1. Hf1 Se4 Ta1 Te2 Zr1 (Cm): DFT (LDA) (remark: doubtful: it includes the strain energy of another functional's geometry) energy of mixing from HfZrTaTe6 and HfZrTaSe6 in the Cm structure 14.39 meV/atom
2. TaNbS4 (tantalum niobium sulfide) (I41md): DFT-HSE06 theoretical band gap 0.00 eV